Task: estimate the r2SCAN result for rock-salt bismuth monoselenide.
Answer: magnetic moment 0.0 μ_B/atom